* Mg3CdO4 [Pmm2]: hybrid DFT (HSE06) calculated E_g 2.54 eV
* tetragonal gallium sesquitelluride [I41md]: DFT (r2SCAN) calculated E_g 1.30 eV; vs measured: Ga2Te3 (sphalerite type, F-43m): band gap = 1.1 eV
* tetragonal LiCaAs [I4/mmm]: hybrid DFT (HSE06) (remark: doubtful) calculated E_g 0.27 eV
* tetragonal iron monosulfide [P4/nmm], -2% strain applied along the [100] axis: HISS calculated E_g 0.00 eV; vs measured: FeS (P-62c): band gap = 0.1 eV (p-type)
* orthorhombic cobalt digermanide [Pnnm], lattice parameters set to IrGe2 values: HSE12s calculated E_g 0.00 eV; vs measured: unstrained CoGe2 (phase not stated): band gap = 0 eV (metallic, no gap)
* monoclinic Ga2InBSb4 [Pm]: rMS-RPBEl calculated E_g 0.00 eV
* orthorhombic AlBP2 [Pmn21], +0.8% strain applied along the [001] axis: M11 calculated E_g 5.50 eV
* tetragonal In3CuN2S2 [P-4m2]: DFT-PBEsol calculated E_g 0.00 eV